Simulation summary

Crystal	Symmetry	System	Theory	Shortest interatomic distance to Cr in the bulk crystal [Å]	Löwdin atomic charge on Cr (bulk) [e]
Ta	Im-3m, no. 229	Ta-site Cr impurity at the mixed dislocation (b = 1/2⟨111⟩, character angle 71°), 1/2⟨111⟩(110) slip system, dislocation line along ⟨111⟩, one defect every 8.5 Å along the dislocation	PBEsol	2.75	0.34